Calculated properties

DFT (r2SCAN) run on Li2TlBi (Fm-3m) finished: 6p-projected electron count per Bi site in the occupied bands = 3.9, normalized first moment of the occupied Bi 6p projected density of states about the VBM = -1.89 eV
DFT (r2SCAN) run on LuO₆Y₃ (C2, No. 5) finished: 5d-projected electron count per Lu site in the occupied bands = 1.2, normalized first moment of the occupied Lu 5d projected density of states about the VBM = -2.13 eV, 4f-projected electron count per Lu site in the occupied bands = 14, normalized first moment of the occupied Lu 4f projected density of states about the VBM = -1.38 eV, 4d-projected electron count per Y site in the occupied bands = 1.2, normalized first moment of the occupied Y 4d projected density of states about the VBM = -2.13 eV
DFT (r2SCAN) run on BaO₈Ru₂ (C2/m, No. 12) finished: 5p-projected electron count per Ba site in the occupied bands = 5.9, Ba 5p-band center vs. E_F (occupied states) = -12.27 eV, 4d-projected electron count per Ru site in the occupied bands = 5.2, Ru 4d-band center vs. E_F (occupied states) = -6.92 eV, 2p-projected electron count per O site in the occupied bands = 4.6, O 2p-band center vs. E_F (occupied states) = -4.21 eV
DFT (r2SCAN) run on Au₂Ga₂HfLa (P6̄m2, No. 187) finished: 5d-projected electron count per La site in the occupied bands = 2.1, La 5d-band center vs. E_F (occupied states) = -2.09 eV, 4f-projected electron count per La site in the occupied bands = 0.1, La 4f-band center vs. E_F (occupied states) = -1.79 eV, 5d-projected electron count per Hf site in the occupied bands = 3.0, Hf 5d-band center vs. E_F (occupied states) = -2.75 eV
DFT (r2SCAN) run on Pd2Pt8Ga (C2/m) finished: 4p-projected electron count per Ga site in the occupied bands = 2.2, Ga 4p-band center vs. E_F (occupied states) = -5.08 eV
r2SCAN+rVV10 run on Br₄GaRb₂Tl (P2/m, No. 10) finished: 4p-projected electron count per Rb site in the occupied bands = 6.0, normalized first moment of the occupied Rb 4p projected density of states about the VBM = -9.71 eV, 6s-projected electron count per Tl site in the occupied bands = 2.0, normalized first moment of the occupied Tl 6s projected density of states about the VBM = -3.36 eV, 6p-projected electron count per Tl site in the occupied bands = 0.8, 4s-projected electron count per Ga site in the occupied bands = 2.0
DFT (r2SCAN) run on LaAu2Al3 (C2/m) finished: 5d-projected electron count per La site in the occupied bands = 2.2, La 5d-band center vs. E_F (occupied states) = -2.38 eV, 4f-projected electron count per La site in the occupied bands = 0.2, La 4f-band center vs. E_F (occupied states) = -1.98 eV, 5d-projected electron count per Au site in the occupied bands = 9.5, Au 5d-band center vs. E_F (occupied states) = -5.62 eV
DFT (r2SCAN) run on Y2TaIr4Ga3 (P-4m2) finished: 4s-projected electron count per Ga site in the occupied bands = 1.1, Ga 4s-band center vs. E_F (occupied states) = -7.40 eV, 4p-projected electron count per Ga site in the occupied bands = 2.4, Ga 4p-band center vs. E_F (occupied states) = -3.45 eV
DFT (r2SCAN) run on Al₂HfSc₉ (P4/mmm, No. 123) finished: 3d-projected electron count per Sc site in the occupied bands = 1.9, Sc 3d-band center vs. E_F (occupied states) = -0.99 eV, 5d-projected electron count per Hf site in the occupied bands = 3.2, Hf 5d-band center vs. E_F (occupied states) = -0.90 eV, 3p-projected electron count per Al site in the occupied bands = 2.8, Al 3p-band center vs. E_F (occupied states) = -1.80 eV
DFT (r2SCAN) run on Fe2Pt8Ga (C2/m) finished: 3d-projected electron count per Fe site in the occupied bands = 6.4, Fe 3d-band center vs. E_F (occupied states) = -3.91 eV, 5d-projected electron count per Pt site in the occupied bands = 9.0, Pt 5d-band center vs. E_F (occupied states) = -3.53 eV, 4s-projected electron count per Ga site in the occupied bands = 1.2, Ga 4s-band center vs. E_F (occupied states) = -7.55 eV
DFT (r2SCAN) run on AgCs₂F₃ (C2/c, No. 15) finished: 5p-projected electron count per Cs site in the occupied bands = 5.9, normalized first moment of the occupied Cs 5p projected density of states about the VBM = -6.75 eV, 4d-projected electron count per Ag site in the occupied bands = 9.9, normalized first moment of the occupied Ag 4d projected density of states about the VBM = -1.48 eV, 2p-projected electron count per F site in the occupied bands = 5.8, normalized first moment of the occupied F 2p projected density of states about the VBM = -2.50 eV
DFT (r2SCAN) run on Ag₄HfTi (P4/mmm, No. 123) finished: 5d-projected electron count per Hf site in the occupied bands = 3.2, Hf 5d-band center vs. E_F (occupied states) = -2.54 eV, 3d-projected electron count per Ti site in the occupied bands = 2.9, Ti 3d-band center vs. E_F (occupied states) = -1.63 eV, 4d-projected electron count per Ag site in the occupied bands = 9.7, Ag 4d-band center vs. E_F (occupied states) = -5.62 eV